Calculated properties

Q: What does r2SCAN+rVV10 give for an m-ZrO₂ (011) slab in vacuum (P21/c, 8 cation layers) (exchange of one O for 2 F on both faces, 3 per face per 38 Å² cell) (remark: not checked against measurements)?
A: The mean bond length of F bound to 4 cations (inside the film) is 2.42 Å and the mean Bader charge of F bound to 4 cations (inside the film) is -0.82 e.

Task: estimate the r2SCAN with semicore states result for an O atom (bonded to 1 Ga and 2 Zn at 1.83 to 1.92 Å) in a-GaZnO (Ga:Zn = 5:1) (defect-free, melt-quenched sample 2) (remark: such values missed their lab check; a learned potential made the glass).
Answer: ¹⁷O quadrupole coupling constant (C_Q) 4.34 MHz

Q: What does ωB97M-V//ωB97X-D3(BJ) give for the gas-phase ion-pair formation e⁻ + InF3(SMe2) → InF3⁻ + Me2S⁺ + e⁻ (remark: not checked against measurements)?
A: The thermochemical threshold E_th(0 K) is 7.39 eV.

Task: estimate the B2GP-PLYP-D3(BJ)//ωB97X-D3(BJ) result for Hf(NCO)₂⁻ formation through loss of neutral NCO in DEA to gaseous Hf(NCO)₃ (remark: not checked against measurements).
Answer: thermochemical threshold E_th(0 K) 4.16 eV

Task: estimate the ωB97M-V//ωB97X-D3(BJ) result for the gas-phase reaction MoCl5 + B(OH)(OSiH3)2 → Mo(OB(OSiH3)2)Cl4 + HCl (second reactant: a molecular model of boron's hydroxyl; surface modeled: silica) (remark: not checked against measurements).
Answer: reaction enthalpy ΔH_r (298 K) -19.8 kJ mol⁻¹, reaction Gibbs energy Δ_rG at 100 °C and 1 bar -5.3 kJ mol⁻¹, reaction Gibbs energy Δ_rG at 200 °C and 1 bar -0.8 kJ mol⁻¹, reaction Gibbs energy Δ_rG at 300 °C and 1 bar 3.7 kJ mol⁻¹ and reaction Gibbs energy Δ_rG at 400 °C and 1 bar 8.2 kJ mol⁻¹

Q: What does HSE06 on r2SCAN geometries give for an O atom (neighbours Ga at 1.88 Å (which has 4 O), Zn at 2.04 Å (3 O), In at 2.12 Å (5 O), Zn at 2.15 Å (5 O); 2.56 Å from the defect) at an O vacancy (charge 0; the missing O was bonded to 2 In and 2 Zn; nearest metals In at 1.8 Å, Zn at 2.0 Å, Zn at 2.1 Å, In at 2.4 Å and Zn at 3.2 Å) in amorphous phase of In-Ga-Zn-O with 3:1:1 cation stoichiometry (remark: such values missed their lab check; a learned potential made the glass)?
A: The ¹⁷O quadrupole coupling constant (C_Q) is 2.75 MHz and the η_Q is 0.63.

Q: What does PBE0-D3(BJ)//ωB97X-D3(BJ) give for the gas-phase ion-pair formation e⁻ + GaH3(thf) → GaH3⁻ + THF⁺ + e⁻ (thf: tetrahydrofuran) (remark: not checked against measurements)?
A: The thermochemical threshold E_th(0 K) is 9.37 eV.

Task: estimate the HSE06 ΔSCF on r2SCAN geometries result for non-crystalline InGaZnO₄ (defect-free, melt-quenched sample 6) (remark: such values missed their lab check; a learned potential made the glass).
Answer: change in the mean O 1s − In 3d binding energy difference relative to crystalline In₂O₃ 0.14 eV, Δ(ΔBE) vs. crystalline β-Ga₂O₃ (mean O 1s BE minus mean Ga 2p BE) -0.24 eV and change in the mean O 1s − Zn 2p binding energy difference relative to crystalline ZnO -0.34 eV